{"compound": "Sr-Mg-Ni-Sn compound Sr₂MgNiSn₆", "space_group": "P3̄m1", "method": "r2SCAN meta-GGA", "plasma energy ħω_p [eV]": 3.76, "rms electron group velocity at EF [×10⁵ m/s]": 5.22, "interconnect figure of merit ρλ [×10⁻¹⁶ Ω m²]": 19.9, "smallest principal plasma frequency [eV]": 3.00, "highest plasma frequency ωp in any direction [eV]": 4.09, "ρλ product along the best axis [×10⁻¹⁶ Ω m²]": 16.8}
{"compound": "BaRhPtBi2", "space_group": "P21/m", "method": "r2SCAN+rVV10", "plasma energy ħω_p [eV]": 3.27, "rms electron group velocity at EF [×10⁵ m/s]": 4.39, "interconnect figure of merit ρλ [×10⁻¹⁶ Ω m²]": 22.2, "smallest principal plasma frequency [eV]": 1.36, "highest plasma frequency ωp in any direction [eV]": 4.19, "ρλ product along the best axis [×10⁻¹⁶ Ω m²]": 13.6}
{"compound": "BaMg6Bi4", "space_group": "I4/mmm", "method": "r2SCAN+rVV10", "plasma energy ħω_p [eV]": 2.74, "rms electron group velocity at EF [×10⁵ m/s]": 4.33, "interconnect figure of merit ρλ [×10⁻¹⁶ Ω m²]": 29.8, "smallest principal plasma frequency [eV]": 2.62, "highest plasma frequency ωp in any direction [eV]": 2.95, "ρλ product along the best axis [×10⁻¹⁶ Ω m²]": 28.7}
{"compound": "YPd5Ga2", "space_group": "I4/mmm", "method": "r2SCAN meta-GGA", "plasma energy ħω_p [eV]": 3.90, "rms electron group velocity at EF [×10⁵ m/s]": 6.34, "interconnect figure of merit ρλ [×10⁻¹⁶ Ω m²]": 22.0, "smallest principal plasma frequency [eV]": 3.07, "highest plasma frequency ωp in any direction [eV]": 4.26, "ρλ product along the best axis [×10⁻¹⁶ Ω m²]": 18.3}
{"compound": "Y-Cu-Ag compound Y₂Cu₃Ag", "space_group": "P4mm", "method": "r2SCAN meta-GGA", "plasma energy ħω_p [eV]": 4.28, "rms electron group velocity at EF [×10⁵ m/s]": 5.78, "interconnect figure of merit ρλ [×10⁻¹⁶ Ω m²]": 16.3, "smallest principal plasma frequency [eV]": 3.41, "highest plasma frequency ωp in any direction [eV]": 4.65, "ρλ product along the best axis [×10⁻¹⁶ Ω m²]": 13.9}
{"compound": "Ti6FeZn2", "space_group": "P-62m", "method": "r2SCAN meta-GGA", "plasma energy ħω_p [eV]": 2.33, "rms electron group velocity at EF [×10⁵ m/s]": 1.63, "interconnect figure of merit ρλ [×10⁻¹⁶ Ω m²]": 17.8, "smallest principal plasma frequency [eV]": 1.33, "highest plasma frequency ωp in any direction [eV]": 3.57, "ρλ product along the best axis [×10⁻¹⁶ Ω m²]": 8.90}
{"compound": "Ti5Fe4Au", "space_group": "P4/mmm", "method": "r2SCAN meta-GGA", "plasma energy ħω_p [eV]": 3.73, "rms electron group velocity at EF [×10⁵ m/s]": 3.45, "interconnect figure of merit ρλ [×10⁻¹⁶ Ω m²]": 14.3, "smallest principal plasma frequency [eV]": 0.94, "highest plasma frequency ωp in any direction [eV]": 4.52, "ρλ product along the best axis [×10⁻¹⁶ Ω m²]": 9.87}
{"compound": "Ta-Ni-In compound TaNi₆In", "space_group": "P4/mmm", "method": "r2SCAN meta-GGA", "plasma energy ħω_p [eV]": 2.32, "rms electron group velocity at EF [×10⁵ m/s]": 4.53, "interconnect figure of merit ρλ [×10⁻¹⁶ Ω m²]": 44.6, "smallest principal plasma frequency [eV]": 2.22, "highest plasma frequency ωp in any direction [eV]": 2.37, "ρλ product along the best axis [×10⁻¹⁶ Ω m²]": 42.5}
{"compound": "Zr-Co-Rh-Zn compound ZrCoRhZn", "space_group": "F4̄3m", "method": "r2SCAN meta-GGA", "plasma energy ħω_p [eV]": 3.14, "rms electron group velocity at EF [×10⁵ m/s]": 4.26, "interconnect figure of merit ρλ [×10⁻¹⁶ Ω m²]": 23.2}
{"compound": "calcium titanium tantalum nitride Ca₂TiTaN₄", "space_group": "P2/m", "method": "r2SCAN meta-GGA", "plasma energy ħω_p [eV]": 4.26, "rms electron group velocity at EF [×10⁵ m/s]": 5.97, "interconnect figure of merit ρλ [×10⁻¹⁶ Ω m²]": 16.5, "smallest principal plasma frequency [eV]": 3.93, "highest plasma frequency ωp in any direction [eV]": 4.50, "ρλ product along the best axis [×10⁻¹⁶ Ω m²]": 15.3}
{"compound": "Sc2MgTiC", "space_group": "P4/mmm", "method": "r2SCAN meta-GGA", "plasma energy ħω_p [eV]": 1.83, "rms electron group velocity at EF [×10⁵ m/s]": 2.01, "interconnect figure of merit ρλ [×10⁻¹⁶ Ω m²]": 32.0, "smallest principal plasma frequency [eV]": 1.60, "highest plasma frequency ωp in any direction [eV]": 2.21, "ρλ product along the best axis [×10⁻¹⁶ Ω m²]": 21.8}
{"compound": "La3Pd8Ga3", "space_group": "C2/m", "method": "r2SCAN meta-GGA", "plasma energy ħω_p [eV]": 3.12, "rms electron group velocity at EF [×10⁵ m/s]": 4.21, "interconnect figure of merit ρλ [×10⁻¹⁶ Ω m²]": 22.9, "smallest principal plasma frequency [eV]": 2.61, "highest plasma frequency ωp in any direction [eV]": 3.74, "ρλ product along the best axis [×10⁻¹⁶ Ω m²]": 16.9}
{"compound": "Sc-Ni-Zn-Ga compound Sc₄NiZn₂Ga", "space_group": "R3̄m", "method": "r2SCAN meta-GGA", "plasma energy ħω_p [eV]": 3.64, "rms electron group velocity at EF [×10⁵ m/s]": 3.86, "interconnect figure of merit ρλ [×10⁻¹⁶ Ω m²]": 15.6, "smallest principal plasma frequency [eV]": 3.63, "highest plasma frequency ωp in any direction [eV]": 3.66, "ρλ product along the best axis [×10⁻¹⁶ Ω m²]": 15.6}
{"compound": "hafnium nickel phosphide HfNi₄P₂", "space_group": "P4₂/mnm", "method": "r2SCAN meta-GGA", "plasma energy ħω_p [eV]": 3.45, "rms electron group velocity at EF [×10⁵ m/s]": 2.60, "interconnect figure of merit ρλ [×10⁻¹⁶ Ω m²]": 12.0, "smallest principal plasma frequency [eV]": 3.38, "highest plasma frequency ωp in any direction [eV]": 3.56, "ρλ product along the best axis [×10⁻¹⁶ Ω m²]": 11.0}
{"compound": "yttrium ruthenium sulfide Y₆RuS₄", "space_group": "Cmcm", "method": "r2SCAN meta-GGA", "plasma energy ħω_p [eV]": 2.17, "rms electron group velocity at EF [×10⁵ m/s]": 3.11, "interconnect figure of merit ρλ [×10⁻¹⁶ Ω m²]": 35.8, "smallest principal plasma frequency [eV]": 1.64, "highest plasma frequency ωp in any direction [eV]": 2.62, "ρλ product along the best axis [×10⁻¹⁶ Ω m²]": 26.0}
{"compound": "Zr-Ti-Sn compound ZrTiSn", "space_group": "I4/mmm", "method": "r2SCAN meta-GGA", "plasma energy ħω_p [eV]": 2.85, "rms electron group velocity at EF [×10⁵ m/s]": 3.49, "interconnect figure of merit ρλ [×10⁻¹⁶ Ω m²]": 22.4, "smallest principal plasma frequency [eV]": 1.60, "highest plasma frequency ωp in any direction [eV]": 3.30, "ρλ product along the best axis [×10⁻¹⁶ Ω m²]": 17.0}
{"compound": "Hf-Zr-Pd compound HfZrPd", "space_group": "P4/nmm", "method": "r2SCAN meta-GGA", "plasma energy ħω_p [eV]": 4.50, "rms electron group velocity at EF [×10⁵ m/s]": 5.07, "interconnect figure of merit ρλ [×10⁻¹⁶ Ω m²]": 12.9, "smallest principal plasma frequency [eV]": 3.96, "highest plasma frequency ωp in any direction [eV]": 4.75, "ρλ product along the best axis [×10⁻¹⁶ Ω m²]": 11.8}
{"compound": "Y-Ru-Au compound Y₂RuAu", "space_group": "P4/mmm", "method": "r2SCAN meta-GGA", "plasma energy ħω_p [eV]": 5.24, "rms electron group velocity at EF [×10⁵ m/s]": 6.40, "interconnect figure of merit ρλ [×10⁻¹⁶ Ω m²]": 12.4, "smallest principal plasma frequency [eV]": 4.63, "highest plasma frequency ωp in any direction [eV]": 6.27, "ρλ product along the best axis [×10⁻¹⁶ Ω m²]": 9.26}
{"compound": "scandium phosphide Sc₆P₅", "space_group": "C2/m", "method": "r2SCAN meta-GGA", "plasma energy ħω_p [eV]": 2.52, "rms electron group velocity at EF [×10⁵ m/s]": 4.39, "interconnect figure of merit ρλ [×10⁻¹⁶ Ω m²]": 34.9, "smallest principal plasma frequency [eV]": 2.42, "highest plasma frequency ωp in any direction [eV]": 2.62, "ρλ product along the best axis [×10⁻¹⁶ Ω m²]": 32.5}
{"compound": "CuMnO3F", "space_group": "C2/m", "method": "r2SCAN+U", "plasma energy ħω_p [eV]": 0.72, "rms electron group velocity at EF [×10⁵ m/s]": 1.35, "interconnect figure of merit ρλ [×10⁻¹⁶ Ω m²]": 159, "smallest principal plasma frequency [eV]": 0.59, "highest plasma frequency ωp in any direction [eV]": 0.92, "ρλ product along the best axis [×10⁻¹⁶ Ω m²]": 110}
{"compound": "Pd-Au-Bi compound Pd₄Au₃Bi", "space_group": "I4/mmm", "method": "r2SCAN meta-GGA", "plasma energy ħω_p [eV]": 5.06, "rms electron group velocity at EF [×10⁵ m/s]": 6.72, "interconnect figure of merit ρλ [×10⁻¹⁶ Ω m²]": 13.4, "smallest principal plasma frequency [eV]": 4.28, "highest plasma frequency ωp in any direction [eV]": 5.41, "ρλ product along the best axis [×10⁻¹⁶ Ω m²]": 11.8}
{"compound": "Sr-Rh-Zn compound Sr₃Rh₄Zn₄", "space_group": "I4̄3m", "method": "r2SCAN meta-GGA", "plasma energy ħω_p [eV]": 0.71, "rms electron group velocity at EF [×10⁵ m/s]": 2.23, "interconnect figure of merit ρλ [×10⁻¹⁶ Ω m²]": 233}
{"compound": "La2YMg", "space_group": "P4mm", "method": "r2SCAN meta-GGA", "plasma energy ħω_p [eV]": 2.81, "rms electron group velocity at EF [×10⁵ m/s]": 3.44, "interconnect figure of merit ρλ [×10⁻¹⁶ Ω m²]": 23.0, "smallest principal plasma frequency [eV]": 1.47, "highest plasma frequency ωp in any direction [eV]": 3.29, "ρλ product along the best axis [×10⁻¹⁶ Ω m²]": 17.3}
{"compound": "Zr-Pd-Bi compound Zr₆PdBi₂", "space_group": "P6̄2m", "method": "r2SCAN meta-GGA", "plasma energy ħω_p [eV]": 3.14, "rms electron group velocity at EF [×10⁵ m/s]": 3.63, "interconnect figure of merit ρλ [×10⁻¹⁶ Ω m²]": 18.6, "smallest principal plasma frequency [eV]": 1.65, "highest plasma frequency ωp in any direction [eV]": 4.92, "ρλ product along the best axis [×10⁻¹⁶ Ω m²]": 7.74}